Calculations on a neutral vacancy on the silicon sublattice in Fe5Al4Si (P4/mmm) (supercell size: 40 atoms, reference: pure elements) with DFT-PBEsol (remark: doubtful) yield a formation energy of 3.75 eV.
Calculations on a neutral vacancy on the zinc sublattice in Ti5ZnAl4 (P4/mmm) (supercell size: 40 atoms, reference: pure elements) with DFT-r2SCAN yield a formation energy of 2.29 eV.
With mBEEF, we obtain for a neutral Pt-on-Hf antisite in B33 HfPt (Cmcm) (24-atom cell, Hf-rich) (remark: doubtful: it includes the strain energy of another functional's geometry) a formation energy of 4.80 eV.
With DFT-r2SCAN, we obtain for a neutral zinc-on-copper antisite defect (site 2 of 3) in Ca2Cu4ZnSi3 (P-4m2) (supercell size: 30 atoms, reference: pure elements) a formation energy of 0.03 eV.